| Formula | System | Theory | Remark | Result |
|---|---|---|---|---|
| Si(100)-(2×1):H with H–Si–Si–H dimers | C atom (in CH3In; bonded to 3 H and In) of reacted InMe3 (split into CH3In (on Si) and 2 × CH3 (on Si)), surface coverage 0.85 nm⁻² | r2SCAN+rVV10 | other products may be lower | bond length C-H 1.09 Å; bond length C-In 2.16 Å; height above the adsorbate-free surface's top heavy atom 2.3 Å |
| elementary step NH₂* + * → NH* + H* on Ru(101̄1) | - | rev-vdW-DF2 | this method missed its lab check | activation barrier from the adsorbed reactant 0.71 eV |
| OH-terminated amorphous Al₂O₃ (7.2 OH nm⁻²) | reaction O-[C6H15Si]* + MoO2Cl2 → O-MoOCl2(O[C6H15Si])* at a full inhibitor layer of butyl(dimethylamino)dimethylsilane (bound by SiMe2(nBu)(NMe2) + H* → SiC6H15* + C2H7N; 2.7 per nm²), simulation cell cross-section 1.11 nm² | optB88-vdW//r2SCAN+rVV10 | not checked against measurements; a higher saddle may lie on the way; an unconfirmed saddle; one patch of a glass that a learned potential made; the slab has a lower form | transition-state energy (relative to the separated reactants) 0.73 eV; activation barrier (from the adsorbed state) 1.29 eV |
| gas-phase reaction CoCp(CO)2 + Si(OH)(NH2)3 → Co(OSi(NH2)3)(CO)2 + CpH | second reactant: a molecular model of a silanol on nitride; surface modeled: silicon nitride | ωB97X-D3(BJ) | another of the model's groups binds in the highest saddle, which may lie too low | activation entropy at 298 K and 1 bar (from separated reactants, triplet path) -160.7 J/(mol K); zero-point contribution to the activation enthalpy (from separated reactants, triplet path) -18.4 kJ/mol |
| germanium (space group Fd-3m) substitutionally doped with indium to 2.0×10²⁰ atoms/cm³ (0.463 atomic percent) | periodically repeated neutral dopants, lattice constants fixed at the undoped r2SCAN values, no SOC, L-point conduction band edge | LAK on r2SCAN geometries | the same calculation in HSE06 missed its lab check | theoretical change in the band gap (undoped host with as many holes in jellium) 0.001 eV; rise of the absorption edge (undoped host with as many holes in jellium) 0.282 eV; optical effective mass (undoped host with as many holes in jellium) 0.268 m_e; unscreened plasma energy (undoped host with as many holes in jellium) 1.02 eV |
| La on the Hf sublattice paired with a missing O atom at the 180° ferroelectric domain wall on (010) in polar orthorhombic (Pca2₁) HfO₂ | Pbca-type wall reversing the tetragonal pattern but keeping polar-layer registry, q = +1 complex involving a 3-coordinate O site, at (0, 0, 0) and (0.25, -0.25, 0.25) in the paraelectric parent cell, one per 53 Å² of wall | HSE06 on r2SCAN+rVV10 geometries | not checked against measurements; the defect's form is only metastable; uncorrected for its images' field, which can attract the wall | size of its energy difference between the two domains 0.356 eV |
| amorphous In-Ga-O with In:Ga = 1:5 | Ga atom (bonded to 4 O; 3.10 Å from the defect) at an O vacancy holding one H (charge -1; as H on metal; the missing O was bonded to 3 Ga; nearest metals Ga at 1.6 Å, In at 1.8 Å, Ga at 2.1 Å, Ga at 3.1 Å and Ga at 3.4 Å) | LAK on r2SCAN geometries | such values missed their lab check; a learned potential made the glass; metals trap two of the electrons, and in HSE06 such forms are almost never as stable as charge +1; the sign means little, as η is near 1 | quadrupole coupling C_Q of ⁷¹Ga 22.8 MHz |
| hydroxylated monoclinic HfO2(-111), with 2.3 terminal OH and 2.3 bridging OH per nm² | recoil ejection of OH from the surface, kick along the outward normal to the group OH as a whole, which has 1 O-Hf bond to the surface and whose O lies 0.57 Å below the highest atom, 1.31 nm² cell at 0 K, one trajectory after a recoil of 6.542 eV | r2SCAN molecular dynamics | - | greatest force pulling the OH back 3.09 eV/Å; rise of the OH at the greatest force 0.54 Å; angle of its flight from the normal (as the OH comes clear) 10 degrees; kinetic energy of its lateral motion (as the OH comes clear) 0.04 eV; kinetic energy of its rotation and vibration (as the OH comes clear) 0.01 eV; kinetic energy of the slab (as the OH comes clear) 0.23 eV |
| (101) face of α-cristobalite (SiO₂) bearing 4.9 single silanol groups per square nanometre | ordered monolayer of the silanetriol C2H8O3Si (O-H* + R-Si(OH)3 → O-Si(OH)2R* + H2O, R = ethyl), 1-molecule cell, 2.45 molecules/nm² | optB88-vdW on rev-vdW-DF2 geometries | this kind of calculation missed its lab check; such changes were mostly too negative; the silanes aren't cross-linked | change in work function on coating (the step in the vacuum level, with no band bending) -0.01 eV |
| a free-standing (110) film of 8 cation layers cut from polar orthorhombic (Pca21) Hf0.5Zr0.5O2 | polar axis c, Hf and Zr in alternate planes, in-plane lattice relaxed, with areas as cut, bare | r2SCAN+rVV10 | the same calculation in HSE06 missed its lab check; the k-mesh can miss a band edge | ionisation energy (from the bulk band edge, mean of both faces) 6.23 eV |
| bridged organosilica glass (SiCOH) with 25% CH₂ and 75% O bridges (simulated as Si₃₂C₁₆O₄₈H₃₂) | one He atom, site of lowest insertion energy in one supercell, nearest atom of the unperturbed glass 2.57 Å from its center, tightest contact He–H 2.59 Å | rev-vdW-DF2 on r2SCAN+rVV10 geometries | not checked against measurements; the glass is a bond-switching model | solution energy (from the free gas, negative if bound) -0.04 eV |
| polar orthorhombic (Pca21) HfO2 with Y on 12.5% of the cation sites and F on 6.25% of the anion sites | stress-free, one quasi-random Hf28Y4O60F4 cell, uniform polarization reversal with the polar and spacer layers swapping roles | DFT (PBEsol) | the same calculation in r2SCAN+rVV10 missed its lab check; another path to the same state is lower; real films switch at far lower fields | intrinsic coercive field from the path's steepest slope (forward) 19.1 MV/cm; intrinsic coercive field from the path's steepest slope (backward) 8.7 MV/cm |